First-principles data

## LiMg₁₄GaS₁₆ (space group I4/mmm, No. 139)
HSE results
volume: 17.4 Å³ per atom